Calculations on Sr8Pd2Au (C2/m) with r2SCAN meta-GGA yield a states at the Fermi level per eV per atom of its element (Sr 4d) of 0.63, a states at the Fermi level per eV per atom of its element (Pd 4d) of 0.061 and a states at the Fermi level per eV per atom of its element (Au 5d) of 0.021.

Calculations on Y2ScRu (Imm2) with r2SCAN meta-GGA yield a field gradient Vzz (Sc) of 3.18 ×10²¹ V/m², a field gradient's asymmetry (Sc) of 0.09, a quadrupole coupling size (Sc) of 16.9 MHz, a highest NQR line (Sc) of 3.63 MHz, a field gradient Vzz (Ru) of -8.64 ×10²¹ V/m² and a field gradient's asymmetry (Ru) of 0.90.

Calculations on BaNiNpS3 (Cmcm, orthorhombic) with r2SCAN meta-GGA yield an energy above hull of 0.0 meV/atom, a cohesive energy of 5.15 eV/atom, a density of 6.44 g/cm³ and a formation energy with spin-orbit coupling of -1.818 eV/atom.

Calculations on TiPtZn2 (P21/m, monoclinic) with r2SCAN meta-GGA yield a states at the Fermi level of 0.39 per eV per atom.